At the r²SCAN level, diffusion of the pair of substitutional Si and a vacancy on Rh sites along the Σ3 (112)[1-10] symmetric tilt grain boundary in CsCl-type RhAl (remark: not checked against measurements; the defect's lowest form includes an antisite, and might come apart) shows an energy change on moving the defect from bulk RhAl to the boundary (negative if energetically favourable) of -1.77 eV.